## MoAs2 [P-6m2], on the lattice of CrAs2
r²SCAN results
remark: without LO-TO splitting
highest zone-center phonon frequency: 389 cm-1